Calculated properties

Crystal & Case & Method & Remark & Isotropic hyperfine interaction with the ²⁹Si nucleus [MHz] & Anisotropic ²⁹Si hyperfine constant b (A∥ = a + 2b) [MHz] \\
\hline
diamond cubic Si & V$_{\mathrm{Si}}$-V$_{\mathrm{Si}}$ pair, charge +1, spin 1/2, about C2h symmetry, nucleus: Si with 3 Si at 2.36 to 2.44 Å, 3.7 Å from the atom with the most spin, mean of 4 alike & DD-PBE0 on HSE06 geometries & the ground state is unsure; not the lowest state that a search found; the isotropic part lacks core polarization & -26.0 & 0.92 \\